We ran evGW0@r2SCAN on Bi3SbSe2Te4 (space group Pm) (-2% biaxial strain in the (010) plane) and found that its calculated minimum direct band gap is 0.329 eV. We ran hybrid DFT (HSE06) on HfAl2F8 (space group C2/m) (-2% biaxial strain in the (010) plane) and found that its calculated minimum direct band gap is 4.051 eV, its reciprocal of the direction-averaged inverse hole effective mass is 2.069 m0, its strain energy is 7.183 meV atom⁻¹ and its mean in-plane stress σ_∥ (positive = tensile) is -3.974 GPa.